Calculated properties

At the CCSD(T)-corrected RPA+rSE//r²SCAN+rVV10 level, HNMe2 adsorbed on Si(111), with one H on each top Si atom (coverage 0.87 per nm², intact) (remark: not checked against measurements) shows an electronic adsorption energy ΔE_ads, exothermic negative of -0.27 eV. At the rev-vdW-DF2 level, adsorbed Si₃H₈ on the Si-terminated (111) surface of CoSi₂ at a preadsorbed Si coverage of 16.1 atoms nm⁻² (supercell area of 1.12 nm²) (remark: this method missed its lab check on clean surfaces) shows an adsorbate binding energy (negative = attractive) of -0.49 eV and a weakening of adsorption relative to the clean surface (positive if weaker) of 0.03 eV. At the r²SCAN+rVV10 level, BuPO3H2 adsorbed on amorphous HfO2 with 6.7 OH per nm² (adsorbed as the whole molecule, 0.42 per square nanometre) (remark: not checked against measurements; one small patch, and a learned potential made the glass; at best metastable, as a reacted form is lower in r2SCAN+rVV10) shows an electronic adsorption energy ΔE_ads, exothermic negative of -2.05 eV. According to RPBE-D3//r²SCAN+rVV10, atomic H on unsupported 1L MoSe₂ (surface concentration 0.66E14 cm-2) (remark: not checked against measurements) has an electronic adsorption energy ΔE_ads, exothermic negative of -0.97 eV and an E_ads (vs. ½ H₂) of 1.32 eV. At the rev-vdW-DF2//r²SCAN+rVV10 level, benzotriazole adsorbed on amorphous SiO2 with 4.1 OH per nm² (adsorbed as the whole molecule, 0.69 per square nanometre) (remark: the same calculation in r2SCAN+rVV10 missed its lab check; one small patch, and a learned potential made the glass; the surface is metastable, as it has a lower form) shows an electronic adsorption energy ΔE_ads, exothermic negative of -1.39 eV. At the r²SCAN+rVV10 level, PhEt adsorbed on hydroxylated α-Al2O3(0001), with 15.3 bridging OH per nm² (adsorbed as the whole molecule, 0.73 per square nanometre) (remark: not checked against measurements) shows an electronic adsorption energy ΔE_ads, exothermic negative of -0.68 eV. At the HSE06-D3//r²SCAN+rVV10 level, SiMe2(NMe2)2 adsorbed on fluorinated monoclinic ZrO2(-111), with 18.0 F per nm² (coverage 0.75 per nm², intact) (remark: not checked against measurements; the surface is metastable, as it has a lower form; a bond of the surface opens) shows an electronic adsorption energy ΔE_ads, exothermic negative of -1.98 eV. At the RPBE//rev-vdW-DF2 level, SiCl3OC(CH3)(CHC(CH3)(O)) adsorbed on Si-terminated PtSi(011) (axes b < a < c) (remark: the same calculation in rev-vdW-DF2 missed its lab check; a lower, chelated state may have been missed) shows an adsorbate binding energy (negative = attractive) of -1.11 eV and an E_form relative to CH₄, H₂O, SiH₄, HCl and H₂ gases of 2.94 eV. At the optB88-vdW//rev-vdW-DF2 level, H2 adsorbed on Ru(10-15) precovered with 5.9 C2H5 per nm² (1.35 nm² cell) (remark: the same calculation in rev-vdW-DF2 missed its lab check on clean surfaces; the layer rearranges into a lower form than its reference; it may split as it lands; the search may have missed a lower arrangement of the layer) shows an adsorbate binding energy (negative = attractive) of -0.24 eV and a weakening of adsorption relative to the clean surface (positive if weaker) of 0.31 eV. At the RPBE//rev-vdW-DF2 level, tmeda adsorbed on Co/Si-terminated CoSi(100) precovered with 15.4 Si per nm² (1.56 nm² cell, tmeda: tetramethylethylenediamine) (remark: the same calculation in rev-vdW-DF2 missed its lab check on clean surfaces; the surface itself rearranges; an adsorbed state may be short-lived; the layer is metastable) shows an adsorbate binding energy (negative = attractive) of 0.32 eV. According to RPBE//rev-vdW-DF2, Ir(acac)(CO)2 adsorbed on Ir(111) precovered with 5.6 NH per nm² (1.61 nm² cell, acac: acetylacetonate) (remark: the same calculation in rev-vdW-DF2 missed its lab check on clean surfaces; the layer rearranges into a higher form than its reference, and a lower one may exist; the layer has a lower arrangement that the search missed; the search may have missed a lower arrangement of the layer) has an adsorbate binding energy (negative = attractive) of 0.47 eV and a weakening of adsorption relative to the clean surface (positive if weaker) of 1.43 eV. According to rev-vdW-DF2, Al(CH3)F2 adsorbed on Mo(110) (remark: this method missed its lab check; some starts fell apart, so it may be short-lived) has an adsorbate binding energy (negative = attractive) of -1.80 eV and a reaction energy to form it from solid aluminum and gaseous CH₄, HF and H₂ of -3.86 eV. According to RPA+rSE@PBEsol//r²SCAN+rVV10, AlCl₃ on pristine cubic (bixbyite) In₂O₃(111) (adsorbed as the whole molecule, 0.56 per square nanometre) (remark: not checked against measurements; counts from the monomer, though the vapour can be largely dimers) has an electronic adsorption energy ΔE_ads, exothermic negative of -3.08 eV. At the rev-vdW-DF2 level, C2H4 adsorbed on W(110) (remark: this method missed its lab check) shows an adsorbate binding energy (negative = attractive) of -1.88 eV and a formation energy with CH₄(g) and H₂(g) as reference states of 0.48 eV. According to ωB97M-V//r²SCAN+rVV10, GaEt3 adsorbed on AlN(0001), with NH2 on three in four of the top Al atoms and NH3 on the rest (adsorbed as the whole molecule, 1.00 per square nanometre) (remark: not checked against measurements; the slab has an unscreened polarization field) has an electronic adsorption energy ΔE_ads, exothermic negative of -0.99 eV. According to RPBE-D3//r²SCAN+rVV10, MeCHO adsorbed on hydroxylated anatase TiO2(001), with 4.7 terminal OH per nm² (adsorbed as the whole molecule, 0.78 per square nanometre) (remark: not checked against measurements; the real surface's reconstruction is left out; at best metastable, as a reacted form is lower in r2SCAN+rVV10) has an electronic adsorption energy ΔE_ads, exothermic negative of -0.43 eV. According to r²SCAN+rVV10, pyridine adsorbed on hydroxylated wurtzite ZnO(10-10), with 3.0 terminal OH, 3.0 bridging OH and 3.0 H2O per nm² (adsorbed as the whole molecule, 0.75 per square nanometre) (remark: not checked against measurements) has an electronic adsorption energy ΔE_ads, exothermic negative of -0.64 eV. At the RPBE//rev-vdW-DF2 level, CH3CHCH2 adsorbed on Hf/N-terminated HfN(100) (remark: the same calculation in rev-vdW-DF2 missed its lab check; the program warned about an electronic state) shows an adsorbate binding energy (negative = attractive) of -0.23 eV and a formation energy with CH₄(g) and H₂(g) as reference states of 2.80 eV. At the RPBE-D3//r²SCAN+rVV10 level, N2H4 adsorbed on a free sheet of graphene (coverage 0.77 per nm², intact) shows an electronic adsorption energy ΔE_ads, exothermic negative of -0.23 eV. At the ωB97M-V//r²SCAN+rVV10 level, NMe3 adsorbed on bare Cu2O(111) (adsorbed as the whole molecule, 0.81 per square nanometre) shows an electronic adsorption energy ΔE_ads, exothermic negative of -2.00 eV. According to optB88-vdW//rev-vdW-DF2, AlH2(N(CH3)2) adsorbed on Al/Ni-terminated NiAl(110) (remark: the same calculation in rev-vdW-DF2 missed its lab check) has an adsorbate binding energy (negative = attractive) of -2.34 eV and a reaction energy to form it from solid aluminum and gaseous CH₄, NH₃ and H₂ of -0.19 eV. At the r²SCAN+rVV10//rev-vdW-DF2 level, SiCl₂I₂ on the Si/Ti-terminated C54 TiSi₂(131) surface (a < b < c setting) (remark: the same calculation in rev-vdW-DF2 missed its lab check; an adsorbate has partly split; some starts fell apart, so it may be short-lived) shows an adsorbate binding energy (negative = attractive) of -2.53 eV and an E_f (vs. HCl(g), SiH₄(g), HI(g), H₂(g)) of -5.51 eV. At the r²SCAN+rVV10 level, AlMe2(OiPr) adsorbed on bare Pt(111) (adsorbed as the whole molecule, 0.94 per square nanometre) (remark: this method missed its lab check; partly dissociated, with a bond stretched by over 18%; counts from the monomer, though the vapour can be largely dimers) shows an electronic adsorption energy ΔE_ads, exothermic negative of -3.06 eV. According to rev-vdW-DF2, CH₃N(CH₃)CHCHN(CH₃)CH₃/δ-Ni₂Si(100) (Ni-terminated, axes b < a < c) (remark: this method missed its lab check) has an adsorbate binding energy (negative = attractive) of -2.40 eV and a formation energy referenced to gas-phase CH₄, NH₃ and H₂ of 4.39 eV.